Simulation summary

With PBEsol, we obtain for ordered PbSe0.375S0.125Te0.5 (space group R-3m) a harmonic average of the effective mass of holes over crystal directions of 0.099 m₀ and an enthalpy of mixing ΔH_mix from the R-3m end members Pb2SeTe and Pb2STe of 1.919 meV per atom. With rev-vdW-DF2, we obtain for an atomically thin sheet of rhombohedral MoS2 (2L) a harmonic average of the effective mass of holes over crystal directions of 1.126 m₀. With rev-vdW-DF2, we obtain for Sb2SeTe2 (space group R3m) (remark: doubtful: the gap is so narrow that the bands may be inverted) a harmonic average of the effective mass of holes over crystal directions of 0.212 m₀. Calculations on HgZn3TeSe3 (space group Cm) with PBEsol yield a harmonic average of the effective mass of holes over crystal directions of 0.151 m₀ and an enthalpy of mixing ΔH_mix from the Cm end members HgZn3Se4 and HgZn3Te4 of 14.54 meV per atom. With PBEsol+D3(BJ), we obtain for ordered In0.5Ga0.5AlO3 (space group R3) (remark: doubtful) a harmonic average of the effective mass of holes over crystal directions of 1.634 m₀. With PBE+U, we obtain for Cu3AgSO (space group R3m) (remark: doubtful: it relaxed to a cell whose proportions differ from the given one's by over 8%) a harmonic average of the effective mass of holes over crystal directions of 0.504 m₀ and an enthalpy of mixing ΔH_mix from the P-43m end members Ag4SO and Cu4SO of -11.13 meV per atom. With PBE+D3(BJ), we obtain for BiSbS3 (space group P21/m) (remark: doubtful) a harmonic average of the effective mass of holes over crystal directions of 0.397 m₀. With r²SCAN, we obtain for Na3Y3Se2S4 (space group P-1) a harmonic average of the effective mass of holes over crystal directions of 0.589 m₀, a highest Gamma-point phonon wavenumber of the calculated cell of 266.0 cm^-1 and an enthalpy of mixing ΔH_mix from the R-3m end members NaYS2 and NaYSe2 of 5.139 meV per atom. With LAK, we obtain for Mg2Ge2AsP3 (space group C2) a harmonic average of the effective mass of holes over crystal directions of 0.307 m₀. With PBEsol, we obtain for rubidium potassium tantalum oxide (RbK2TaO8) (space group I-4) (remark: doubtful) a harmonic average of the effective mass of holes over crystal directions of 3.882 m₀. Calculations on an atomically thin sheet of copper iodide (CuI) (space group P4/nmm) (1-layer-thick film) with r2SCAN+D3(BJ) (remark: doubtful) yield a harmonic average of the effective mass of holes over crystal directions of 0.758 m₀. Calculations on an atomically thin sheet of lead zinc oxide (PbZnO2) (space group P4mm) (1-layer-thick film) with rVV10 yield a harmonic average of the effective mass of holes over crystal directions of 0.565 m₀. With r2SCAN+rVV10, we obtain for an atomically thin sheet of GeSn2S3Se3 (space group Cm) (2L) a harmonic average of the effective mass of holes over crystal directions of 0.524 m₀. Calculations on Pt4O4SeS3 (space group P3m1) with rVV10 yield a harmonic average of the effective mass of holes over crystal directions of 0.594 m₀, a Hill shear modulus of 45.89 GPa, an E_Hill of 115.7 GPa, an elastic stiffness coefficient c11 of 235.6 GPa, an elastic stiffness coefficient c12 of 74.72 GPa and an elastic stiffness coefficient c13 of 43.02 GPa. With r2SCAN+rVV10, we obtain for Mg2Zn3CdSSe5 (space group P3m1) a harmonic average of the effective mass of holes over crystal directions of 0.485 m₀ and an enthalpy of mixing ΔH_mix from the P3m1 end members Mg2Zn4SSe5 and Mg2Cd4SSe5 of 14.23 meV per atom. Calculations on Ba4ICl7 (space group Pm) with LDA (remark: doubtful) yield a harmonic average of the effective mass of holes over crystal directions of 1.437 m₀. With RPBE+D3+SOC, we obtain for indium gallium aluminum phosphide (InGaAlP3) (space group P3m1) a harmonic average of the effective mass of holes over crystal directions of 0.260 m₀. Calculations on ordered In0.5Ga0.5BN2 (space group Pm) with r²SCAN yield a harmonic average of the effective mass of holes over crystal directions of 0.708 m₀. Calculations on rhombohedral SbI3 (space group R-3) with LDA yield a harmonic average of the effective mass of holes over crystal directions of 1.040 m₀. With PBEsol, we obtain for NaLaZnCd3P4 (space group Pm) a harmonic average of the effective mass of holes over crystal directions of 0.241 m₀ and an enthalpy of mixing ΔH_mix from the P2/m end members NaLaCd4P4 and NaLaZn4P4 of 13.54 meV per atom. With PBEsol, we obtain for Na4SiGeO6 (space group Cm) a harmonic average of the effective mass of holes over crystal directions of 3.810 m₀. With PBEsol, we obtain for ordered Si0.5Ge1.5N2O (space group P1) (remark: doubtful) a harmonic average of the effective mass of holes over crystal directions of 2.507 m₀. With RPBE, we obtain for KAg2SbTe4 (space group I-42m) a harmonic average of the effective mass of holes over crystal directions of 0.519 m₀. Calculations on an atomically thin sheet of cadmium iodide (CdI2) (space group R3m) (1-layer-thick film) with r2SCAN+rVV10 yield a harmonic average of the effective mass of holes over crystal directions of 0.751 m₀. Calculations on an atomically thin sheet of CdI2-type HfS2 (3L) with optB86b-vdW yield a harmonic average of the effective mass of holes over crystal directions of 0.262 m₀. Calculations on ordered In0.25Ga0.75P0.75Sb0.125As0.125 (space group P1) with LDA yield a harmonic average of the effective mass of holes over crystal directions of 0.114 m₀. With r2SCAN+rVV10, we obtain for an atomically thin sheet of CdI2-type SnSe2 (1-layer-thick film) a harmonic average of the effective mass of holes over crystal directions of 0.362 m₀. With PBEsol, we obtain for ordered In0.4Al0.6As0.6P0.4 (space group Imm2) a harmonic average of the effective mass of holes over crystal directions of 0.367 m₀ and an enthalpy of mixing ΔH_mix from the Imm2 end members In2Al3P5 and In2Al3As5 of 2.722 meV per atom. Calculations on scandium aluminum nitride (Sc2AlN3) (space group Cmcm) with LDA (remark: doubtful: the gap is so narrow that the bands may be inverted) yield a harmonic average of the effective mass of holes over crystal directions of 0.406 m₀. With LDA, we obtain for an atomically thin sheet of BN (space group Fmm2) (3L) a harmonic average of the effective mass of holes over crystal directions of 0.676 m₀. With r²SCAN, we obtain for yttrium calcium selenide (Y2CaSe4) (space group Fd-3m) a harmonic average of the effective mass of holes over crystal directions of 0.754 m₀. With PBEsol, we obtain for ordered ZnIn1.5Ga0.5Te4 (space group C2) a harmonic average of the effective mass of holes over crystal directions of 0.177 m₀ and an enthalpy of mixing ΔH_mix from the I-4 end members ZnIn2Te4 and ZnGa2Te4 of 2.930 meV per atom.